First-principles data

unfunctionalized (101̄0) face of ZnO in the wurtzite structure, Cl atom (bonded to 2 Zn of the surface) of reacted MoO2Cl2 (split into ClMoO2 (on O and Zn) and Cl (on Zn)), coverage 0.75 per nm² by r2SCAN+rVV10 (remark: other products may be lower) => Cl–Zn(surf) bond length 2.33 Å, vertical distance above the highest heavy atom of the adsorbate-free surface 1.8 Å